1. dehydrated surface of amorphous SiO2 bearing strained, exposed Si centers and 1.4 free OH groups per square nanometer, reaction O-H* + HfCl4 → O-HfCl3* + HCl at a full inhibitor layer of aniline (bound by aniline → C6H6N* + H*; 1.4 per nm²), cell footprint 1.45 nm²: r2SCAN+rVV10 (remark: one patch of a glass that a learned potential made; the slab has a lower form) Bader charge of the reacting O atom at the transition state -1.50 e, Bader charge of the reacting H atom at the transition state 0.47 e, Bader charge of the reacting Hf atom at the transition state 2.54 e, Bader charge of the reacting Cl atom at the transition state -0.50 e
2. amorphous Al2O3 film surface with an areal OH density of 7.2/nm², reaction O-H* + Mo(MeCp)(CO)2(NO) → O-Mo(CO)2(NO)* + MeCpH (Mo(MeCp)(CO)2(NO) = dicarbonyl(methylcyclopentadienyl)(nitrosyl)molybdenum) at a full inhibitor layer of (dimethylamino)trimethylsilane (bound by SiMe3(NMe2) + H* → SiC3H9* + C2H7N; 2.7 per nm²), less one molecule per cell,, cell footprint 1.11 nm²: r2SCAN+rVV10 (remark: an unconfirmed saddle; one patch of a glass that a learned potential made; the slab has a lower form) Bader charge of the reacting O atom at the transition state -1.38 e, Bader charge of the reacting H atom at the transition state 0.34 e, Bader charge of the reacting Mo atom at the transition state 1.69 e, Bader charge of the reacting C atom at the transition state -0.16 e